DFT results

## Ba3MnTa2O9 (barium manganese tantalum oxide) [P-3m1, no. 164]
r²SCAN+U results
compression modulus: 147 GPa

## MnGeO3 [Pmma, no. 51]
r²SCAN+U results
mean net atomic charge of Mn from Bader analysis: 1.49 e
mean net atomic charge of Ge from Bader analysis: 2.52 e
mean net atomic charge of O from Bader analysis: -1.33 e

## Ag(NH3)CN [Pbcm, no. 57]
r²SCAN+rVV10 results
mean Bader atomic volume of silver: 21.6 Å3
mean Bader atomic volume of carbon: 10.9 Å3
mean Bader atomic volume of nitrogen: 16.4 Å3
mean Bader atomic volume of hydrogen: 3.0 Å3

## LiCo2F6 [P42nm]
r²SCAN+U results
in-plane (ab) hole effective mass: 17 m₀

## ZrAg2Se2S [C2/m, no. 12]
DFT (r2SCAN) results
mean net atomic charge of Ag from Bader analysis: 0.32 e
mean net atomic charge of Zr from Bader analysis: 2.05 e
mean net atomic charge of Se from Bader analysis: -0.83 e
mean net atomic charge of S from Bader analysis: -1.02 e

## VBaOF4 [Pca2_1, no. 29]
r²SCAN+U results
effective mass of holes in the c direction: 48 m₀

## Ta-Ni-Zn compound TaNi6Zn [P4/mmm, no. 123]
DFT (r2SCAN) results
electric field gradient Vzz at Ta: 1.92 ×10²¹ V/m²
η of the EFG at Ta: 0.00
Ta quadrupolar coupling constant CQ (absolute value): 147 MHz
highest-frequency Ta NQR line: 31.5 MHz
electric field gradient Vzz at Zn: 0.59 ×10²¹ V/m²
η of the EFG at Zn: 0.00

## Mg4Rh3 [I4/mmm]
DFT (r2SCAN) results
elastic shear modulus: 52.5 GPa
elastic modulus (E): 132 GPa
Poisson's ratio σ: 0.26
density ρ: 6.15 g/cm3
bulk modulus: 88.1 GPa
AU: 0.92

## CsUSe2 (cesium uranium selenide) [R-3m, no. 166]
r²SCAN+rVV10 results
wavelength at the reflectance minimum: 670 nm
reflectance at the dip: 11 %

## Cr5Te2Se6 [C2/m, no. 12]
DFT (r2SCAN) results
magnitude of the Te spin magnetic moment with spin-orbit coupling: 0.22 μB
magnitude of the Se spin magnetic moment with spin-orbit coupling: 0.18 μB
total spin magnetization with SOC: 14.18 μB per formula unit

## Mn-Rh-Cu-Ga compound MnRhCuGa [F-43m, no. 216]
DFT (r2SCAN) results
imaginary part of the interband dielectric function at 0.5 eV: 64
imaginary part of the interband dielectric function at 0.75 eV: 53
imaginary part of the interband dielectric function at 1 eV: 33
imaginary part of the interband dielectric function at 1.25 eV: 23
imaginary part of the interband dielectric function at 1.5 eV: 20
imaginary part of the interband dielectric function at 2 eV: 17

## Y-Sc compound YSc3 [Imm2, no. 44]
DFT (r2SCAN) results
absorption cross section per unit volume of a small sphere in water from 400 to 700 nm: 19 μm²/μm³
absorption cross section per unit volume of a small sphere in water from 700 to 1350 nm: 5.8 μm²/μm³